Calculated properties

Al2BP3 (Imm2), +0.75% biaxial strain in the (001) plane; SOGGA11; E_strain: 0.963 meV atom⁻¹; average in-plane normal stress (+ tensile, − compressive): 1.234 GPa
LaFBr2 (P63/mmc); rVV10; min. optical phonon freq. at Γ (imag. as negative): 20.94 cm^-1
AgBSe2 (No. 9), P = 4 GPa; r2SCAN; a: 4.136 Å; b lattice parameter: 13.97 Å; c lattice constant: 5.896 Å; crystallographic density D_x: 5.767 g/cc; average nearest-neighbour interatomic distance: 2.095 Å; smallest first-neighbour distance of silver: 2.624 Å
GeSi7 (No. 115), -1.5% axial strain in the [001] direction; HSEsol; calculated smallest valence-to-conduction band gap at the same k-point: 0.968 eV
CuAlS2 (P42/m); r2SCAN; average ε_∞: 4.149; long-wavelength index of refraction (isotropic average): 2.037; birefringence Δn (n_e − n_o): 0.099 [observed: CuAlS2 (chalcopyrite, I-42d): refractive index = 2.4]
BiCrF6 (No. 148); r2SCAN; largest local spin magnetic moment μ_spin: 2.551 μB
PdIn2 (No. 140); r2SCAN (remark: without LO-TO splitting); highest optical phonon frequency at Γ: 197 cm^-1
CaAu4Sb2 (No. 166); N12-SX; calculated energy band gap: 0.00 eV